Calculated properties

compound  symmetry  case  method  remark  result  experiment
Rh3NiGa2  P-3m1  -  PBEsol  -  θ<sub>D</sub> from elastic constants 367.5 K  -
CdHgSe2  Cm  -  PBEsol  -  formation energy per atom -0.38 eV/atom  -
ZrTiNi<sub>2</sub>Ge<sub>4</sub>  P4mm, #99  at p = 15 GPa  PBEsol  without LO-TO splitting  maximum zone-center phonon frequency (no LO-TO splitting) 318 cm^-1  -
CaCdAsH  P6<sub>3</sub>mc, #186  +1.5% axial strain along [11-20] at fixed cross-section  PBEsol  -  min. optical phonon freq. at Γ (imag. as negative) 58.99 cm^-1  -
HgZn<sub>4</sub>SSe<sub>4</sub>  R3m, #160  +1% biaxial strain in (10-10), no Poisson relaxation  HSE06  -  calculated lowest direct bandgap 1.101 eV; elastic strain energy 2.105 meV/atom; avg. in-plane stress (+ = tension) 1.391 GPa  -
GaAlB<sub>3</sub>N<sub>5</sub>  R3m, #160  -  r2SCAN  -  a 2.809 Å; cell parameter along the c axis 34.55 Å; ρ 4.203 g/cm^3; mean distance to the closest neighbouring atom 1.623 Å; shortest N nearest-neighbour distance 1.503 Å; longest N bond length in the first coordination shell 1.900 Å  -
BaO<sub>3</sub>  Aea2, #41  at p = 2.5 GPa  PBEsol  -  min. optical phonon freq. at Γ (imag. as negative) 35.33 cm^-1; mean electronic dielectric constant ε<sub>∞</sub> 3.334; n<sub>avg</sub> (long-wavelength limit, mean over directions) 1.826  -
GeS<sub>2</sub>  I-42d, #122  -  PBEsol  -  formation energy per atom -0.34 eV/atom  GeS2 (phase not stated): formation enthalpy = -125.4 kJ/mol (298 K)
NbSi2C3  I-4m2  -  PBEsol  -  a 3.159 Å; cell parameter along the c axis 13.93 Å; ρ 4.425 g/cm^3; mean distance to the closest neighbouring atom 1.931 Å  -
Ti4Se7S  Cm  -  rVV10  -  average volume per atom 22.6 Å³ per atom  -
Na3TeF  Pm-3m  -  PBEsol  -  average volume per atom 20.4 Å³ per atom  -
Ti2AuC  P63/mmc  -  HSE06  -  calculated band gap 0.00 eV  -
AuCu3Zn4  P4/mmm  -  HSE06  -  D(E) averaged from about 0.2 eV below to about 0.2 eV above E<sub>F</sub> 0.211 states/eV per atom  -
SnTiMoS5Se  Cm  -  LDA  doubtful: it includes the strain energy of another functional's geometry  mixing energy relative to SnTi<sub>2</sub>S<sub>5</sub>Se and SnMo<sub>2</sub>S<sub>5</sub>Se in the Cm structure 48.24 meV/atom  -
HfTiSnO<sub>6</sub>  P312, #149  at p = 1.5 GPa  HSE06  -  calculated band gap 3.68 eV  -
MnFeNiGa  F-43m, #216  at p = 10 GPa  HSE06  doubtful: the run may have ended in a false, metastable or unconverged electronic or spin state; without LO-TO splitting  maximum zone-center phonon frequency (no LO-TO splitting) 296 cm^-1  -
TiPdTe<sub>4</sub>  P-3m1, #164  -  OFR2  -  calculated band gap 0.00 eV  -
YRhBC  P4/nmm, #129  -  PBEsol  -  C33 334.5 GPa; C44 55.90 GPa; Poisson's ratio (Hill) 0.314; longitudinal sound speed in the polycrystalline material 6.444 km/s; polycrystalline shear wave velocity 3.353 km/s; θ<sub>D</sub> from elastic constants 475.7 K  -
LaCu<sub>2</sub>Ga<sub>3</sub>  P6/mmm, #191  -  HSE06  -  formation energy per atom -0.50 eV/atom  -
Sb<sub>2</sub>S<sub>2</sub>Se  R-3m, #166  -  rev-vdW-DF2  -  average volume per atom 25.2 Å³ per atom  -
B1 ZnO  -  -  rev-vdW-DF2  doubtful  mean distance to the closest neighbouring atom 2.154 Å; mean distance d<sub>avg</sub> of the 2 nearest atoms from the Zn site 2.154 Å  -
Na<sub>2</sub>Bi<sub>2</sub>O<sub>2</sub>SSe  P4mm, #99  uniaxially strained by -0.75% along [001]  PET-OMAD-S+D3(BJ) (machine-learned potential)  -  elastic strain energy 0.254 meV/atom; stress along the uniaxial loading direction (positive for tension) -0.591 GPa  -
IrPtSn<sub>4</sub>  P4/mmm, #123  -  LDA  without LO-TO splitting  maximum zone-center phonon frequency (no LO-TO splitting) 191 cm^-1  -
In<sub>2</sub>GaAlP<sub>4</sub>  Cm, #8  -  PBEsol  -  average volume per atom 22.8 Å³ per atom  -